- nickel disilicide (No. 225), V_Ni–H complex, H neighboring 2 Si, incl. Ni vacancy formation, μ_H from H₂(g), μ_Ni from pure Ni: r2SCAN+rVV10 on rescaled r2SCAN geometries (remark: not checked against measurements) solution energy (without zero-point energy) 3.47 eV, solution energy (with zero-point energy from r2SCAN) 3.50 eV